crystal & theory & remark & transition-state energy relative to the adsorbed reactant [eV] \\
\hline
CHC loss from cyclo[C(CCH)CCHCHCHCH]* on Ru(10-15) to give cyclo[CCCHCHCHCH]* and CHC* & r2SCAN+rVV10//rev-vdW-DF2 & the same calculation in rev-vdW-DF2 missed its lab check & 1.34 \\